1. Pb3Sn2S3Se2 in R3m, No. 160, at 0.5 GPa: revPBE0+SOC computed energy gap 1.2 eV
2. CaSn2S3 in P-3m1, No. 164: TM average volume per atom 24 A^3/atom